Simulation summary

r2SCAN gives Nb₂RhC [No. 194] a density ρ of 8.97 g cm⁻³, a formation energy ΔEcp relative to the most competing phases of 107 meV/atom and a DOS at EF of 0.67 per eV per atom.
PBE predicts that K₂AuOI [No. 74] has an atomic volume of 27.9 Å³ per atom.